When chlorine substituting for oxygen (ClO) in SnGdO (P4/nmm) (1 in every 8 substituted) is calculated with DFT (PBEsol), the density of states within about 0.4 eV of the Fermi level is 0.420 states/eV per atom, the spin polarisation near the Fermi level is -35.85 % and the largest spin moment on one atom is 6.830 μB.
When the neutral chromium vacancy (VCr) in CoCrB (Fmmm) (36-atom simulation cell) is calculated with DFT (PBEsol), the density of states within about 0.4 eV of the Fermi level is 0.980 states/eV per atom, the spin polarisation near the Fermi level is 0.26 %, the net spin moment of the cell is 8.779 μB and the largest spin moment on one atom is 0.696 μB.
We ran hybrid DFT (HSE06) on iridium substituting for platinum (IrPt) (site 3 of 4) in Sn2InPt9 (P4/mmm) (1 in every 36 substituted) and found that its density of states within about 0.4 eV of the Fermi level is 0.377 states/eV per atom.
We ran DFT (PBEsol) on tin substituting for indium (SnIn) in InAgLaMg (F-43m) (1 in every 8 substituted) and found that its density of states within about 0.4 eV of the Fermi level is 0.419 states/eV per atom.
We ran DFT (PBEsol) on Ga2Au5PdSr2 (P4mm) and found that its density of states within about 0.4 eV of the Fermi level is 0.368 states/eV per atom.
We ran SCAN on a neutral scandium-on-iridium antisite (ScIr) in In3Ir2Sc3 (P-62m) (24-atom simulation cell) and found that its density of states within about 0.4 eV of the Fermi level is 0.570 states/eV per atom.
We ran hybrid DFT (HSE06) on aluminum substituting for zinc (AlZn) in Zn2AgZr (P4/mmm) (1 in every 16 substituted) and found that its density of states within about 0.4 eV of the Fermi level is 0.443 states/eV per atom.
When a neutral Ni-on-Pd antisite in WPdNi4 (F-43m) (24-atom cell) is calculated with rVV10, the density of states within about 0.4 eV of the Fermi level is 0.927 states/eV per atom.
When a neutral H interstitial in Sr3Si5 (P31m) (24-atom cell) is calculated with hybrid DFT (HSE06), the density of states within about 0.4 eV of the Fermi level is 0.247 states/eV per atom.
We ran DFT (PBEsol) on GaSc8B18 (C2/m) (small pair separation) and found that its density of states within about 0.4 eV of the Fermi level is 0.268 states/eV per atom and its interaction energy of the pair (negative for attraction) is 0.078 eV.
We ran DFT (PBEsol) on the neutral scandium vacancy (VSc) in PtFeSc2 (Fm-3m) (32-atom simulation cell) and found that its density of states within about 0.4 eV of the Fermi level is 0.784 states/eV per atom.
When arsenic substituting for phosphorus (AsP) in Pt2BaP (I41/amd) (1 in every 8 substituted) is calculated with DFT (PBEsol), the density of states within about 0.4 eV of the Fermi level is 0.382 states/eV per atom.
We ran DFT (PBEsol) on the neutral palladium vacancy (VPd) in PdIr2Si2 (P4/mbm) (40-atom simulation cell) and found that its density of states within about 0.4 eV of the Fermi level is 0.324 states/eV per atom.
We ran HSEsol on a neutral V vacancy (6-fold site) in V3GaC2 (P63/mmc) (48-atom cell) and found that its density of states within about 0.4 eV of the Fermi level is 0.378 states/eV per atom.
We ran hybrid DFT (HSE06) on a neutral magnesium-on-rhodium antisite (MgRh) in In3NiRh2Mg3 (P-62m) (27-atom simulation cell) and found that its density of states within about 0.4 eV of the Fermi level is 0.358 states/eV per atom.
When WTiB2 (Amm2) is calculated with DFT (r2SCAN), the density of states within about 0.4 eV of the Fermi level is 0.209 states/eV per atom.
We ran DFT (PBEsol) on a neutral scandium-on-barium antisite (ScBa) in PbScBa2O6 (Fm-3m) (30-atom simulation cell) and found that its density of states within about 0.4 eV of the Fermi level is 0.719 states/eV per atom.
When Pb substituting for Mg (6-fold site) in SrMg5 (P6/mmm) (6.67% Pb) is calculated with DFT (PBEsol), the density of states within about 0.4 eV of the Fermi level is 0.516 states/eV per atom.
When lithium substituting for palladium (LiPd) in Ag2PdY3 (P-3m1) (1 in every 6 substituted) is calculated with DFT (PBEsol), the density of states within about 0.4 eV of the Fermi level is 0.733 states/eV per atom.
When Sc2Co3Al (R-3m) is calculated with hybrid DFT (HSE06) (remark: doubtful: a missing or small moment may come from starting with too little spin, or none), the density of states within about 0.4 eV of the Fermi level is 0.662 states/eV per atom.
We ran BLYP on Al substituting for Ge (site 2 of 3) in Y2Pt3NiGe4 (C222) (1 in 12) and found that its density of states within about 0.4 eV of the Fermi level is 0.537 states/eV per atom.
When the neutral silver vacancy (VAg) (next to 7 Ag and 5 Al) in Al3Ag4 (Immm) (35-atom simulation cell) is calculated with hybrid DFT (HSE06), the density of states within about 0.4 eV of the Fermi level is 0.246 states/eV per atom.
We ran hybrid DFT (HSE06) on a neutral H interstitial in Ti2V8GeSi5 (P1) (32-atom cell) and found that its density of states within about 0.4 eV of the Fermi level is 0.512 states/eV per atom.
When germanium substituting for antimony (Ge_Sb) (6-fold site) in V3CaSb4 (Fmmm) (1 in every 16 substituted) is calculated with hybrid DFT (HSE06), the density of states within about 0.4 eV of the Fermi level is 0.478 states/eV per atom.